DFT results

Formula	Space group	System	Theory	Remark	Defect formation energy [eV]
GeSiO4	P-421m	neutral Ge-on-Si antisite, 24-atom cell, from the pure elements	r²SCAN	doubtful	3.28
ZrAuInSn	Pmmm	neutral indium vacancy defect, relative to the pure elements, supercell of 32 atoms	r²SCAN	-	0.31